At the DFT-PBEsol level, rutile VO2 (under uniaxial strain of -2.25% in the [110] direction) shows a magnetic moment per atom of 0.33 Bohr magnetons per atom. According to DFT-r2SCAN, Ti3Co13 [P-6m2] (at 16 GPa) (remark: doubtful) has a magnetic moment per atom of 1.00 Bohr magnetons per atom. At the DFT-r2SCAN level, ordered Cs0.5Rb0.5AgBr3 [P4/mmm, #123] (P4/mmm configuration, 33% heteroatomic pairs) (remark: doubtful: the cells may differ in a second way, such as a distortion that only some of them made, so their differences needn't come from the stated change) shows a mean atomic volume of 31.3 Å³/atom. At the MACE-MPA-0 (machine-learned potential) level, NaAgGa2Te4 [I-42m, #121] shows a heat of formation of -0.42 eV per atom.